compound & system & method & remark & result \\
\hline
bilayer of a-HfO$_2$ on top of a-In$_2$O$_3$ & added Al atom (bonded to 5 O at 1.84 to 1.91 Å; 0.3 Å into the amorphous In2O3 from the interface) at Al on In's site with added H (charge +1; 1.0 Å into the amorphous HfO2 from the interface) in a stack & HSE06 ΔSCF & atoms' shifts narrowly missed their lab check; one small model of the interface & XPS binding energy of Al 2p from the valence-band edge of amorphous In$_2$O$_3$, with single-line calibration to experiment 71.81 eV \\
amorphous Al$_2$O$_3$ layer between (001)-oriented TaN electrodes & Al atom (bonded to 6 O at 1.85 to 2.18 Å; 3.8 Å into the amorphous Al2O3 from the electrode's outer plane) in a stack & PBEsol ΔSCF on r2SCAN geometries & atoms' shifts narrowly missed their lab check; one small model of the interface; the stack has a lower, rebuilt form; the oxide's binding energies are probably too high & Al 2p BE (vs. E$_F$, calibrated to one measured line) 75.80 eV \\